Simulation summary

Compound, Symmetry, System, Functional, Remark, Formation energy [eV]
monoclinic TeAsI, P2_1/m, "neutral arsenic vacancy defect, 24-atom host supercell, chemical potentials taken from the elemental phases", SevenNet-0+D3(BJ) (machine-learned potential), -, 0.65
trigonal Be2Zn4SSe5, P3m1, "neutral antisite selenium on the sulfur sublattice, 48-atom host supercell, chemical potentials taken from the elemental phases", TM, doubtful: it includes the strain energy of another functional's geometry, 0.38
CaAuBi, Cmc21, "neutral Ca vacancy, 24-atom cell, from the pure elements", DFT-HSE06, doubtful: it includes the strain energy of another functional's geometry, 2.48
Ir, C2/m, "neutral Ir vacancy (site 2 of 2), 27-atom cell, from the pure elements", DFT-PBEsol, -, 1.83
monoclinic Mg3CdZn2Se6, Cm, "neutral fluorine at an interstitial site, 36-atom host supercell, chemical potentials taken from the elemental phases", DFT-PBEsol, -, -2.61
rhombohedral V3N2, R-3c, "neutral nitrogen self-interstitial, V-rich case, periodic cell with 40 atoms", vdW-DF-C09, doubtful: it includes the strain energy of another functional's geometry, 2.13
PtPdIn, C2/m, "neutral Pt vacancy (next to 6 In, 4 Pd and 2 Pt), 36-atom cell, from the pure elements", BLYP, doubtful: it includes the strain energy of another functional's geometry, 0.26
tetragonal Mn8Si, I4/mmm, "neutral manganese vacancy defect (next to 10 Mn and 2 Si), Mn-rich case, periodic cell with 27 atoms", DFT-PBEsol, doubtful, 2.37
trigonal Na2SrO2, P-3m1, "neutral strontium vacancy defect, 45-atom host supercell, chemical potentials taken from the elemental phases", MACE-MPA-0 (machine-learned potential), -, 5.76
CuSbS2, P-1, "neutral Sb vacancy, 32-atom cell, from the pure elements", r²SCAN+D3(BJ)-ATM, -, 1.49
rhombohedral MgV2HfO6, R3, "neutral oxygen vacancy defect (site 1 of 2), 40-atom host supercell, chemical potentials taken from the elemental phases", r²SCAN+D3(BJ)-ATM, -, 6.48
monoclinic PbTiO3, P2_1/m, "neutral oxygen vacancy defect (1-fold site), 30-atom host supercell, chemical potentials taken from the elemental phases", r²SCAN+rVV10, -, 5.14
trigonal Na2SnF6, P-31m, "neutral antisite tin on the sodium sublattice, 27-atom host supercell, chemical potentials taken from the elemental phases", DFT-r2SCAN, -, 5.30
orthorhombic In2GaBAs4, Pmm2, "neutral oxygen at an interstitial site, 32-atom host supercell, chemical potentials taken from the elemental phases", MACE-MPA-0 (machine-learned potential), -, -2.08
monoclinic ScIn2Al2N5, Cm, "neutral antisite indium on the aluminum sublattice (site 2 of 2), 30-atom host supercell, chemical potentials taken from the elemental phases", DFT-r2SCAN, -, 2.88
Ba2AgAuAs2, P-6m2, "neutral Ag vacancy, 24-atom cell, from the pure elements", DFT-PBEsol, -, 0.66
hexagonal Zr4InSiC2, P-6m2, "neutral carbon self-interstitial, 32-atom host supercell, chemical potentials taken from the elemental phases", r²SCAN+SOC, -, 0.45
trigonal Ni3Au3InSn5, P3m1, "neutral gold vacancy defect (site 1 of 3), 36-atom host supercell, chemical potentials taken from the elemental phases", DFT-HSE06, doubtful: it includes the strain energy of another functional's geometry, 1.23
hexagonal Sr2NiCuAs2, P-6m2, "neutral copper vacancy defect, 24-atom host supercell, chemical potentials taken from the elemental phases", rev-vdW-DF2, doubtful: it includes the strain energy of another functional's geometry, 0.69
tetragonal HfRhNi2, P4/mmm, "neutral rhodium vacancy defect, 32-atom host supercell, chemical potentials taken from the elemental phases", DFT-r2SCAN, -, 2.34
rhombohedral AsP3, R3, "neutral phosphorus self-interstitial, P-rich case, periodic cell with 36 atoms", DFT (LDA), doubtful: it includes the strain energy of another functional's geometry, 1.49
monoclinic Cd3Ga2HfO8, Cm, "neutral oxygen vacancy defect (site 4 of 8), 28-atom host supercell, chemical potentials taken from the elemental phases", DFT-HSE06, -, 2.37
Ga4Al2P3Sb3, P3m1, "neutral Ga-on-Al antisite (next to 3 P and 1 Sb), 36-atom cell, from the pure elements", AM05, doubtful: it includes the strain energy of another functional's geometry, 0.20
CdIn2SnO6, R3, "neutral O vacancy (site 1 of 2), 30-atom cell, from the pure elements", DFT-r2SCAN, -, 4.08